| compound | symmetry | case | functional | electronic density of states near the Fermi level (within about 0.2 eV) [states/eV per atom] |
|---|---|---|---|---|
| (110) Al1 Au2 surface | Fm3̄m, No. 225 | slab thickness = 4.2 Å | rev-vdW-DF2 | 0.324 |
| (101̄0) Ca1 Ge3 V1 surface | P6₃/mmc, No. 194 | slab thickness = 15.9 Å | HSE06 hybrid DFT | 0.214 |